Computed values

compound  symmetry  case  functional  remark  result
BaMg5Ni2  Immm  on the lattice of BaMg5Au2  r²SCAN  -  density of states within about 0.2 eV of the Fermi level 0.652 states/eV per atom
YTiF6  Fm-3m  -0.5% biaxial strain in the (110) plane  r²SCAN  -  net moment 0.12 μB per atom
Y3Ir  Cmcm  at 2 GPa  r²SCAN  -  longest distance from Y to its first shell of neighbours 2.890 Å; change in volume -3.249 %
RaPdCl6  R-3m  -  BEEF-vdW  doubtful  mean electron mass 0.64 electron masses
tetragonal KNbO3  -  +3.6% shear strain between [110] and [001]  HSE  -  calculated band gap 3.38 eV
CoMo2Si2  C2/m  -  r²SCAN  -  energy of formation -0.30 eV per atom
ZnSiO3  Cmcm  -  SevenNet-l3i5 (machine-learned potential)  -  lowest optical phonon at the zone centre (negative if imaginary) 40.29 cm⁻¹
RuRh2CoAl4  R-3m  -  LAK  -  density of states within about 0.2 eV of the Fermi level 0.164 states/eV per atom
IrCo3Ni2  Amm2  -  r²SCAN  -  bulk modulus 239 GPa
Fe4Si3Ge3  C222  -  HSE  -  calculated smallest direct gap 0.793 eV
Pd6CuIn2  C2/m  -  r²SCAN  -  density of states within about 0.2 eV of the Fermi level 0.373 states/eV per atom
PuRu3B2  P6/mmm  -  r²SCAN  doubtful  elastic constant C44 104.0 GPa; Poisson's ratio (Hill average) 0.304; longitudinal speed of sound in a polycrystal 5.552 km/s; transverse speed of sound in a polycrystal 2.948 km/s; elastic Debye temperature 416.4 K
Mg2InSbO6  R3  -  PBEsol+D3(BJ)  -  calculated band gap 2.05 eV
AlAu3O6  C2/m  -1% uniaxial strain along [010]  r²SCAN  doubtful: two programs disagree under PBEsol  volume 12.2 Å³ per atom
Cs2VBr4I2  I4/mmm  -  r²SCAN  -  density 4.386 g/cm³; mean distance to the nearest neighbour 2.859 Å; lattice constant a 7.931 Å; lattice constant c 10.71 Å; mean distance from the V site to its 6 nearest neighbours 2.577 Å
Nb6AgPd3  Amm2  -  r²SCAN  -  elastic Debye temperature 325.9 K